DFT results

SrLa2Te4 in Cmcm was studied in r2SCAN+rVV10 (remark: has imaginary modes; without LO-TO splitting), where its highest phonon wavenumber at q = 0 (without LO–TO splitting) equals 158 cm^-1. Within r2SCAN+rVV10, Ca3SbAs in Pmmn (remark: has imaginary modes; without LO-TO splitting) is found to have a highest phonon wavenumber at q = 0 (without LO–TO splitting) of 261 cm^-1. Within r2SCAN, La2HfO5 in Cmcm (remark: without LO-TO splitting) is found to have a highest phonon wavenumber at q = 0 (without LO–TO splitting) of 668 cm^-1. Hf2Si (dihafnium silicide) in I4/mcm was studied in r2SCAN (remark: without LO-TO splitting), where its highest phonon wavenumber at q = 0 (without LO–TO splitting) equals 349 cm^-1. Within r2SCAN, Li2(BF4)F in I41/amd (remark: without LO-TO splitting) is found to have a highest phonon wavenumber at q = 0 (without LO–TO splitting) of 1106 cm^-1. Within r2SCAN, α-NaCuPO4 (remark: without LO-TO splitting) is found to have a highest phonon wavenumber at q = 0 (without LO–TO splitting) of 1118 cm^-1. NiInO3 in R3c was studied in r2SCAN+U (remark: has imaginary modes; without LO-TO splitting), where its highest phonon wavenumber at q = 0 (without LO–TO splitting) equals 595 cm^-1. Within r2SCAN, CsLiCrO4 (cesium lithium chromate) in P21/c (remark: without LO-TO splitting) is found to have a highest phonon wavenumber at q = 0 (without LO–TO splitting) of 985 cm^-1. Within r2SCAN, NaTl2RhF6 in Fm-3m (remark: without LO-TO splitting) is found to have a highest phonon wavenumber at q = 0 (without LO–TO splitting) of 538 cm^-1. Within r2SCAN+U, Sr3CaCoO6 in R-3c (remark: without LO-TO splitting) is found to have a highest phonon wavenumber at q = 0 (without LO–TO splitting) of 551 cm^-1. Within r2SCAN+rVV10, SiAsSe in Pnna (remark: without LO-TO splitting) is found to have a highest phonon wavenumber at q = 0 (without LO–TO splitting) of 495 cm^-1. CaBi3O6 in R-3 was studied in r2SCAN (remark: has imaginary modes; without LO-TO splitting), where its highest phonon wavenumber at q = 0 (without LO–TO splitting) equals 529 cm^-1. Within r2SCAN, SrNH in Pnma (remark: without LO-TO splitting) is found to have a highest phonon wavenumber at q = 0 (without LO–TO splitting) of 3324 cm^-1. Within r2SCAN+rVV10, BiAsSe3 in P21/m (remark: has imaginary modes; without LO-TO splitting) is found to have a highest phonon wavenumber at q = 0 (without LO–TO splitting) of 263 cm^-1. SbS in P-3m1 was studied in r2SCAN+rVV10 (remark: has imaginary modes; without LO-TO splitting), where its highest phonon wavenumber at q = 0 (without LO–TO splitting) equals 277 cm^-1. Within r2SCAN+U, CeMn(AsO4)2 in I-4m2 (remark: without LO-TO splitting) is found to have a highest phonon wavenumber at q = 0 (without LO–TO splitting) of 901 cm^-1. Within r2SCAN+rVV10, WMo2Te6 in P3m1 (remark: without LO-TO splitting) is found to have a highest phonon wavenumber at q = 0 (without LO–TO splitting) of 293 cm^-1. Ba2SiSe3S in P21/m was studied in r2SCAN+rVV10 (remark: without LO-TO splitting), where its highest phonon wavenumber at q = 0 (without LO–TO splitting) equals 504 cm^-1. Na2UF6 in P321 was studied in r2SCAN+U (remark: has imaginary modes; without LO-TO splitting), where its highest phonon wavenumber at q = 0 (without LO–TO splitting) equals 470 cm^-1. Within r2SCAN, CaZr(BO3)2 (calcium zirconium borate) in R-3 (remark: without LO-TO splitting) is found to have a highest phonon wavenumber at q = 0 (without LO–TO splitting) of 1238 cm^-1. Within r2SCAN+rVV10, K4EuP2S8 in Ibam (remark: without LO-TO splitting) is found to have a highest phonon wavenumber at q = 0 (without LO–TO splitting) of 580 cm^-1. Within r2SCAN, Sm2O2Te in I4/mmm (remark: without LO-TO splitting) is found to have a highest phonon wavenumber at q = 0 (without LO–TO splitting) of 497 cm^-1. Within r2SCAN+rVV10, Cs2Sn(NH2)6 in P-3 (remark: without LO-TO splitting) is found to have a highest phonon wavenumber at q = 0 (without LO–TO splitting) of 3513 cm^-1. SrMo2O5(SeO3)2 in P-1 was studied in r2SCAN+rVV10 (remark: without LO-TO splitting), where its highest phonon wavenumber at q = 0 (without LO–TO splitting) equals 987 cm^-1. ScCr(BO3)2 in R-3 was studied in r2SCAN+U (remark: without LO-TO splitting), where its highest phonon wavenumber at q = 0 (without LO–TO splitting) equals 1247 cm^-1. YBi2Cu2O4Se2 in I4/mmm was studied in r2SCAN+rVV10 (remark: without LO-TO splitting), where its highest phonon wavenumber at q = 0 (without LO–TO splitting) equals 547 cm^-1. AgInGeSe4 in I-4 was studied in r2SCAN+rVV10 (remark: without LO-TO splitting), where its highest phonon wavenumber at q = 0 (without LO–TO splitting) equals 277 cm^-1. Within r2SCAN, K2MoO3(SeO3) in P21/c (remark: without LO-TO splitting) is found to have a highest phonon wavenumber at q = 0 (without LO–TO splitting) of 927 cm^-1. Ba3Pt2O9 in R-3c was studied in r2SCAN (remark: without LO-TO splitting), where its highest phonon wavenumber at q = 0 (without LO–TO splitting) equals 664 cm^-1. Al2MoF9 in P-3m1 was studied in r2SCAN+U (remark: without LO-TO splitting), where its highest phonon wavenumber at q = 0 (without LO–TO splitting) equals 751 cm^-1. Within r2SCAN+rVV10, MnCr2Se6 in C2/m (remark: without LO-TO splitting) is found to have a highest phonon wavenumber at q = 0 (without LO–TO splitting) of 281 cm^-1. Within r2SCAN, PrCdTl in P63/mmc (remark: has imaginary modes; without LO-TO splitting) is found to have a highest phonon wavenumber at q = 0 (without LO–TO splitting) of 142 cm^-1.